Task: estimate the DFT-PBEsol result for elemental silicon (space group Fd-3m, #227) (biaxial tension, εxx = εyy, σzz = 0, z ⊥ (110)).
Answer: mean in-plane Cauchy stress at a biaxial strain of 12% 16.4 GPa, mean in-plane Cauchy stress at a biaxial strain of 14% 17.2 GPa, mean in-plane Cauchy stress at a biaxial strain of 16% 17.7 GPa, mean in-plane Cauchy stress at a biaxial strain of 18% 17.8 GPa and mean in-plane Cauchy stress at a biaxial strain of 20% 17.5 GPa

Q: What does DFT-PBEsol give for titanium mononitride (space group Fm-3m, #225) (biaxial tension, εxx = εyy, σzz = 0, z ⊥ (111))?
A: The mean in-plane Cauchy stress at a biaxial strain of 0.8% is 4.63 GPa, the mean in-plane Cauchy stress at a biaxial strain of 2% is 11.1 GPa, the mean in-plane Cauchy stress at a biaxial strain of 4% is 20.6 GPa, the mean in-plane Cauchy stress at a biaxial strain of 6% is 29.1 GPa and the mean in-plane Cauchy stress at a biaxial strain of 8% is 36.6 GPa.

Q: What does DFT-r2SCAN give for ruthenium metal (space group P6₃/mmc, #194) (biaxial tension, εxx = εyy, σzz = 0, z ⊥ (10-10)) (remark: past the first instability in r2SCAN)?
A: The mean in-plane Cauchy stress at a biaxial strain of 15% is 42.6 GPa and the mean in-plane Cauchy stress at a biaxial strain of 16% is 40.4 GPa.

Task: estimate the RPBE result for aluminium (space group Fm-3m, #225) (biaxial tension, εxx = εyy, σzz = 0, z ⊥ (111)).
Answer: mean in-plane Cauchy stress at a biaxial strain of 12% 5.91 GPa, mean in-plane Cauchy stress at a biaxial strain of 13% 5.82 GPa and mean in-plane Cauchy stress at a biaxial strain of 14% 5.67 GPa

Task: estimate the RPBE result for indium(III) phosphide (space group F-43m, #216) (biaxial tension, εxx = εyy, σzz = 0, z ⊥ (100)).
Answer: mean in-plane Cauchy stress at a biaxial strain of 23% 9.66 GPa and mean in-plane Cauchy stress at a biaxial strain of 24% 1.61 GPa

Q: What does RPBE give for carborundum (space group P6₃mc, #186) (4H polytype, (0001) biaxial tension, equal in-plane strains, zero stress normal to the plane)?
A: The mean in-plane Cauchy stress at a biaxial strain of 12% is 38.8 GPa, the mean in-plane Cauchy stress at a biaxial strain of 14% is 40.9 GPa, the mean in-plane Cauchy stress at a biaxial strain of 16% is 42.3 GPa, the mean in-plane Cauchy stress at a biaxial strain of 18% is 43.0 GPa, the mean in-plane Cauchy stress at a biaxial strain of 20% is 43.1 GPa and the mean in-plane Cauchy stress at a biaxial strain of 22% is 42.7 GPa.

Task: estimate the DFT-PBEsol result for tungsten silicide (space group I4/mmm, #139) (C11b, (110) biaxial tension, in-plane ε1 = ε2, out-of-plane σ3 = 0) (remark: past the first instability in r2SCAN).
Answer: mean in-plane Cauchy stress at a biaxial strain of 18% 34.6 GPa

Task: estimate the RPBE result for W (space group Im-3m) (in biaxial tension in (110), equal strains in the plane, free along its normal) (remark: past the first instability in r2SCAN).
Answer: mean in-plane Cauchy stress at a biaxial strain of 10% 27.4 GPa, mean in-plane Cauchy stress at a biaxial strain of 10.8% 27.5 GPa, mean in-plane Cauchy stress at a biaxial strain of 12% 27.3 GPa and mean in-plane Cauchy stress at a biaxial strain of 14% 25.0 GPa

Q: What does RPBE give for Cu (space group Fm-3m) (in biaxial tension in (110), equal strains in the plane, free along its normal) (remark: past the first instability in r2SCAN)?
A: The mean in-plane Cauchy stress at a biaxial strain of 8% is 13.2 GPa, the mean in-plane Cauchy stress at a biaxial strain of 10% is 15.2 GPa, the mean in-plane Cauchy stress at a biaxial strain of 12% is 16.6 GPa, the mean in-plane Cauchy stress at a biaxial strain of 14% is 17.7 GPa, the mean in-plane Cauchy stress at a biaxial strain of 16% is 18.4 GPa and the mean in-plane Cauchy stress at a biaxial strain of 18% is 18.9 GPa.

Task: estimate the DFT-PBEsol result for SiO2 (space group P3121) (α-quartz structure, in biaxial tension in (10-10), equal strains in the plane, free along its normal) (remark: past the peak, where the crystal may have given way).
Answer: mean in-plane Cauchy stress at a biaxial strain of 22.5% 22.5 GPa

Q: What does DFT-r2SCAN give for cobalt disilicide (space group Fm-3m, #225) (CaF2 prototype, biaxial strain εxx = εyy > 0 with σzz = 0, z normal to (110)) (remark: past the first instability in r2SCAN)?
A: The mean in-plane Cauchy stress at a biaxial strain of 6% is 12.1 GPa, the mean in-plane Cauchy stress at a biaxial strain of 8% is 13.6 GPa, the mean in-plane Cauchy stress at a biaxial strain of 10% is 17.3 GPa, the mean in-plane Cauchy stress at a biaxial strain of 12% is 20.8 GPa, the mean in-plane Cauchy stress at a biaxial strain of 13.5% is 22.8 GPa and the mean in-plane Cauchy stress at a biaxial strain of 13.8% is 22.9 GPa.

Q: What does DFT-PBEsol give for tantalum mononitride (space group P-6m2, #187) (structure type WC, equal biaxial tensile strain parallel to (0001), stress-free along the normal)?
A: The mean in-plane Cauchy stress at a biaxial strain of 12% is 59.8 GPa and the mean in-plane Cauchy stress at a biaxial strain of 14% is 63.7 GPa.

Q: What does DFT-PBEsol give for gallia (space group C2/m, #12) (β-gallia type, b < c < a setting, β = 104°, biaxially strained with εxx = εyy ≥ 0 and σzz = 0, z normal to (001))?
A: The mean in-plane Cauchy stress at a biaxial strain of 0.8% is 2.62 GPa, the mean in-plane Cauchy stress at a biaxial strain of 2% is 6.49 GPa and the mean in-plane Cauchy stress at a biaxial strain of 4% is 12.5 GPa.

Task: estimate the DFT-PBEsol result for carbon (space group Fd-3m, #227) (biaxial tension, εxx = εyy, σzz = 0, z ⊥ (110)).
Answer: mean in-plane Cauchy stress at a biaxial strain of 12% 87.5 GPa, mean in-plane Cauchy stress at a biaxial strain of 14% 91.9 GPa, mean in-plane Cauchy stress at a biaxial strain of 16% 93.7 GPa, mean in-plane Cauchy stress at a biaxial strain of 18% 93.2 GPa and mean in-plane Cauchy stress at a biaxial strain of 20% 88.5 GPa

Q: What does RPBE give for germanium (space group Fd-3m, #227) (biaxial tension, εxx = εyy, σzz = 0, z ⊥ (100))?
A: The mean in-plane Cauchy stress at a biaxial strain of 0.8% is 0.86 GPa, the mean in-plane Cauchy stress at a biaxial strain of 2% is 2.00 GPa, the mean in-plane Cauchy stress at a biaxial strain of 4% is 3.67 GPa, the mean in-plane Cauchy stress at a biaxial strain of 6% is 5.03 GPa, the mean in-plane Cauchy stress at a biaxial strain of 8% is 6.08 GPa and the mean in-plane Cauchy stress at a biaxial strain of 10% is 6.94 GPa.

Q: What does DFT-PBEsol give for gallium(III) nitride (space group P6₃mc, #186) (wurtzite, equibiaxial tensile strain in the (10-10) plane, out-of-plane stress relaxed)?
A: The mean in-plane Cauchy stress at a biaxial strain of 12% is 30.1 GPa.

Task: estimate the DFT-PBEsol result for metallic rhodium (space group Fm-3m, #225) (biaxial tension, εxx = εyy, σzz = 0, z ⊥ (100)) (remark: past the first instability in r2SCAN).
Answer: mean in-plane Cauchy stress at a biaxial strain of 8% 24.3 GPa, mean in-plane Cauchy stress at a biaxial strain of 9.5% 25.3 GPa, mean in-plane Cauchy stress at a biaxial strain of 10% 25.2 GPa, mean in-plane Cauchy stress at a biaxial strain of 10.5% 24.9 GPa, mean in-plane Cauchy stress at a biaxial strain of 11% 24.2 GPa and mean in-plane Cauchy stress at a biaxial strain of 12% 20.5 GPa

Task: estimate the DFT-PBEsol result for tantalum metal (space group Im-3m, #229) (biaxial tension, εxx = εyy, σzz = 0, z ⊥ (110)).
Answer: mean in-plane Cauchy stress at a biaxial strain of 0.8% 2.27 GPa, mean in-plane Cauchy stress at a biaxial strain of 2% 5.16 GPa, mean in-plane Cauchy stress at a biaxial strain of 4% 8.44 GPa and mean in-plane Cauchy stress at a biaxial strain of 6% 11.1 GPa

Q: What does RPBE give for aluminium oxide (space group R-3c, #167) (corundum-type, isotropic in-plane tensile strain in (11-20), zero stress normal to the plane) (remark: past the first instability in r2SCAN)?
A: The mean in-plane Cauchy stress at a biaxial strain of 10% is 26.5 GPa, the mean in-plane Cauchy stress at a biaxial strain of 12% is 26.8 GPa and the mean in-plane Cauchy stress at a biaxial strain of 14% is 25.9 GPa.

Q: What does DFT-PBEsol give for LN (space group R3c, #161) (structure type LiNbO₃, equal biaxial tensile strain parallel to (0001), stress-free along the normal)?
A: The mean in-plane Cauchy stress at a biaxial strain of 0.8% is 1.68 GPa, the mean in-plane Cauchy stress at a biaxial strain of 2% is 3.99 GPa and the mean in-plane Cauchy stress at a biaxial strain of 4% is 7.22 GPa.

Task: estimate the DFT-PBEsol result for gallium(III) arsenide (space group F-43m, #216) (biaxial tension, εxx = εyy, σzz = 0, z ⊥ (100)).
Answer: mean in-plane Cauchy stress at a biaxial strain of 0.8% 0.89 GPa, mean in-plane Cauchy stress at a biaxial strain of 2% 2.12 GPa, mean in-plane Cauchy stress at a biaxial strain of 4% 3.93 GPa, mean in-plane Cauchy stress at a biaxial strain of 6% 5.48 GPa, mean in-plane Cauchy stress at a biaxial strain of 8% 6.77 GPa and mean in-plane Cauchy stress at a biaxial strain of 10% 7.82 GPa

Q: What does RPBE give for iridium (space group Fm-3m, #225) (biaxial tension, εxx = εyy, σzz = 0, z ⊥ (111))?
A: The mean in-plane Cauchy stress at a biaxial strain of 0.8% is 5.64 GPa, the mean in-plane Cauchy stress at a biaxial strain of 2% is 13.0 GPa, the mean in-plane Cauchy stress at a biaxial strain of 4% is 22.9 GPa and the mean in-plane Cauchy stress at a biaxial strain of 6% is 30.1 GPa.

Q: What does DFT-r2SCAN give for trisilicon tetranitride (space group P6₃/m, #176) (isostructural with β-Si₃N₄, under isotropic in-plane tensile strain parallel to (10-10), unconstrained in the perpendicular direction)?
A: The mean in-plane Cauchy stress at a biaxial strain of 0.8% is 3.99 GPa, the mean in-plane Cauchy stress at a biaxial strain of 2% is 9.64 GPa, the mean in-plane Cauchy stress at a biaxial strain of 4% is 18.2 GPa, the mean in-plane Cauchy stress at a biaxial strain of 6% is 25.7 GPa, the mean in-plane Cauchy stress at a biaxial strain of 8% is 32.2 GPa and the mean in-plane Cauchy stress at a biaxial strain of 10% is 37.7 GPa.

Task: estimate the RPBE result for Mo (space group Im-3m) (in biaxial tension in (111), equal strains in the plane, free along its normal) (remark: past the first instability in r2SCAN).
Answer: mean in-plane Cauchy stress at a biaxial strain of 6% 19.8 GPa, mean in-plane Cauchy stress at a biaxial strain of 8% 24.7 GPa, mean in-plane Cauchy stress at a biaxial strain of 10% 28.7 GPa, mean in-plane Cauchy stress at a biaxial strain of 12% 31.8 GPa, mean in-plane Cauchy stress at a biaxial strain of 14% 34.0 GPa and mean in-plane Cauchy stress at a biaxial strain of 16% 35.2 GPa